Crystal & Space group & Case & Theory & Remark & Result \\
\hline
intermetallic Pd$_2$Pt$_2$Ni$_3$ & No. 65 & constrained to the Co$_2$Pt$_2$Ni$_3$ lattice & PBEsol & - & density of states within about 0.2 eV of the Fermi level 1.535 states/eV per atom; spin polarisation near the Fermi level -44.22 %; largest spin moment on one atom 0.666 μB \\
La6UO12 & R-3 & +1.5% biaxial strain in the (0001) plane & r2SCAN & - & strain normal to the (0001) plane -1.130 % \\
Pt$_2$MoSe$_5$Te & No. 8 & - & PBEsol+DMFT & - & largest lasting moment of a d shell in the paramagnet 0.095 μB; largest instantaneous moment of a d shell 1.773 μB \\
intermetallic Y$_3$CoZn$_2$Al$_3$ & No. 189 & - & r2SCAN & - & volume 19 Å³/atom \\
Hf6PtSn & P-3 & - & SOGGA11 & - & density of states within about 0.4 eV of the Fermi level 0.809 states/eV per atom \\
AlB3Sb4 & R3m & - & LDA & - & density of states within about 0.2 eV of the Fermi level 0.100 states/eV per atom \\
intermetallic ZrRuFeSn & No. 129 & - & r2SCAN & - & volume 16 Å³/atom \\
Ga$_2$B$_2$As$_3$Sb & No. 156 & biaxial ε$_∥$ = +1%, (10$\bar{1}$0) plane & HSE06 & - & computed band gap 0.0 eV \\
ZnLuAlSe4 & I-4 & at 4 GPa & HSEsol & - & computed band gap 2.5 eV \\
NiSiP$_2$ & No. 115 & - & GAM & - & lowest optical phonon at the zone centre (negative if imaginary) 165.2 cm⁻¹ \\
Ag$_3$NO$_3$Se & No. 161 & - & vdW-DF3-opt1 & - & computed band gap 0.6 eV \\
Mg$_2$GeSiO$_6$ & No. 9 & +1.2% [001] uniaxial strain & rigid-ion Morse (force field) & doubtful: this method may have relaxed the cell to another structure than the given one & volume 12 Å³/atom \\